HfZrS3 (C2/m), uniaxial [100] strain of +0.8% | r²SCAN | density of states N(E) averaged over approximately E_F ± 0.2 eV: 0.447 states/eV per atom | energy difference ΔE with respect to the unstrained lattice: 0.484 meV/atom | uniaxial normal stress (compression negative): 0.977 GPa
ditungsten trinitride (P63/mmc), P = 6 GPa | r²SCAN+D3(BJ) | density of states N(E) averaged over approximately E_F ± 0.2 eV: 0.345 states/eV per atom
NiWAs2 (P63/mmc), keeping the NiWP2 lattice | r²SCAN | density of states N(E) averaged over approximately E_F ± 0.2 eV: 0.232 states/eV per atom | Hill shear modulus: 132.1 GPa | E_Hill: 346.3 GPa | C11: 413.1 GPa | C12: 232.8 GPa | C13: 246.7 GPa
TaMoRuCo4Rh (Amm2), uniaxial [100] strain of -1.5% | HISS | density of states N(E) averaged over approximately E_F ± 0.2 eV: 0.346 states/eV per atom
VNi2Al (P4/mmm), +2% equibiaxial strain in (001) | r²SCAN | density of states N(E) averaged over approximately E_F ± 0.2 eV: 0.914 states/eV per atom | Fermi-surface average of v_F: 3.290 10⁵ m/s | energy difference ΔE with respect to the unstrained lattice: 4.000 meV/atom | mean in-plane stress σ_∥ (positive = tensile): 3.118 GPa
Hf2Ti2In (Pmmm), +1% equibiaxial strain in (001) | GGA-PBEsol | density of states N(E) averaged over approximately E_F ± 0.2 eV: 1.105 states/eV per atom | mean in-plane stress σ_∥ (positive = tensile): 1.500 GPa
Pd2CuGe (Fm-3m) | AM05 | density of states N(E) averaged over approximately E_F ± 0.2 eV: 0.475 states/eV per atom | Fermi-surface average of v_F: 7.120 10⁵ m/s
titanium sesquisulfide (R-3), +3% strain along [11-20], no Poisson relaxation | GGA-PBEsol | density of states N(E) averaged over approximately E_F ± 0.2 eV: 0.608 states/eV per atom | energy difference ΔE with respect to the unstrained lattice: 7.774 meV/atom | uniaxial normal stress (compression negative): 4.640 GPa
TaPt3 (Fm-3m), on the lattice of TaCu3 | MS-PBEl | density of states N(E) averaged over approximately E_F ± 0.2 eV: 0.610 states/eV per atom | Fermi-surface average of v_F: 5.219 10⁵ m/s
Sr3Al2Cd4 (C2/m), on the lattice of Sr3Al2Sn4 | GGA-PBEsol | density of states N(E) averaged over approximately E_F ± 0.2 eV: 0.535 states/eV per atom
rutile VO2 (P42/mnm), +4.5% shear strain between [001] and [100] | GGA-PBEsol | density of states N(E) averaged over approximately E_F ± 0.2 eV: 0.513 states/eV per atom | spin polarization around the Fermi energy: 82.42 % | max. atomic spin moment m_s: 1.015 Bohr magnetons | energy difference ΔE with respect to the unstrained lattice: 8.205 meV/atom | shear stress σ_s: 6.015 GPa
TiNbGe2Si2 (C2), uniaxial [010] strain of -0.8% | GGA-PBEsol | density of states N(E) averaged over approximately E_F ± 0.2 eV: 0.280 states/eV per atom | energy difference ΔE with respect to the unstrained lattice: 0.972 meV/atom | uniaxial normal stress (compression negative): -2.346 GPa
Nb5MoCo4 (P4/mmm), ε_biax = -1.5% in the (001) plane, all other strains zero | LDA | density of states N(E) averaged over approximately E_F ± 0.2 eV: 1.128 states/eV per atom
CuFeBi (P4/nmm), +1.6% uniaxial strain along [001], other dimensions held | GGA-PBEsol | density of states N(E) averaged over approximately E_F ± 0.2 eV: 0.406 states/eV per atom | spin polarization around the Fermi energy: -9.18 % | max. atomic spin moment m_s: 2.494 Bohr magnetons | orbital magnetic moment of the most magnetic element: 0.117 Bohr magnetons | energy difference ΔE with respect to the unstrained lattice: 1.190 meV/atom | uniaxial normal stress (compression negative): 1.614 GPa
LaIn3 (Pm-3m), keeping the CaIn3 lattice | WC (remark: doubtful) | density of states N(E) averaged over approximately E_F ± 0.2 eV: 0.587 states/eV per atom | Fermi-surface average of v_F: 4.611 10⁵ m/s
BaSrPbRuO6 (F-43m) | LDA (remark: not the ground state) | density of states N(E) averaged over approximately E_F ± 0.2 eV: 0.382 states/eV per atom | spin polarization around the Fermi energy: -70.74 % | max. atomic spin moment m_s: 1.372 Bohr magnetons
CsCl-type ruthenium aluminide | LAK | density of states N(E) averaged over approximately E_F ± 0.2 eV: 0.774 states/eV per atom | Fermi-surface average of v_F: 5.698 10⁵ m/s
PtNi4 (I4/m) | PBEsol+SOC | density of states N(E) averaged over approximately E_F ± 0.2 eV: 1.548 states/eV per atom | max. atomic spin moment m_s: 0.612 Bohr magnetons | magnitude of the largest atomic orbital magnetic moment: 0.102 Bohr magnetons
TaMo2S3Se3 (Cm), +0.5% equibiaxial strain in (001) | rev-vdW-DF2 | density of states N(E) averaged over approximately E_F ± 0.2 eV: 0.377 states/eV per atom | energy difference ΔE with respect to the unstrained lattice: 0.275 meV/atom | mean in-plane stress σ_∥ (positive = tensile): 0.603 GPa
Zr3PtNiCuAl3 (P-6) | mBEEF | density of states N(E) averaged over approximately E_F ± 0.2 eV: 0.504 states/eV per atom
Y2TiMoCSi2 (Cm) | vdW-DF-cx | density of states N(E) averaged over approximately E_F ± 0.2 eV: 0.660 states/eV per atom
W2MoSi2 (P4/mbm) | BEEF-vdW (remark: doubtful) | density of states N(E) averaged over approximately E_F ± 0.2 eV: 0.536 states/eV per atom
YGe2 (P6/mmm) | MS2 | density of states N(E) averaged over approximately E_F ± 0.2 eV: 0.453 states/eV per atom | Fermi-surface average of v_F: 7.095 10⁵ m/s
MgCo2BiO6 (R3), P = 16 GPa | TM | density of states N(E) averaged over approximately E_F ± 0.2 eV: 0.349 states/eV per atom